Task: estimate the GGA-PBEsol result for ordered YP0.25Sb0.75 (space group Cmmm) (in the Sc4PSb3 lattice).
Answer: average nearest-neighbor distance ⟨dNN⟩ 2.785 Å and average distance from the Y site to its 6 nearest neighbors 2.836 Å

Q: What does r²SCAN give for Ba1 O6 Pd1 Pt2 (space group Cmmm) (in the SrPdPt2O6 lattice)?
A: The average nearest-neighbor distance ⟨dNN⟩ is 2.043 Å and the average distance from the Ba site to its 8 nearest neighbors is 2.565 Å.

Q: What does r²SCAN give for NbIrTiAl (space group F-43m) (on the lattice of NbIrCuAl)?
A: The average nearest-neighbor distance ⟨dNN⟩ is 2.668 Å and the average distance from the Ti site to its 8 nearest neighbors is 2.668 Å.

Task: estimate the r²SCAN result for TiGaAl (space group P-6m2) (on the lattice of ScGaAl).
Answer: average nearest-neighbor distance ⟨dNN⟩ 2.673 Å and average distance from the Ti site to its 14 nearest neighbors 3.024 Å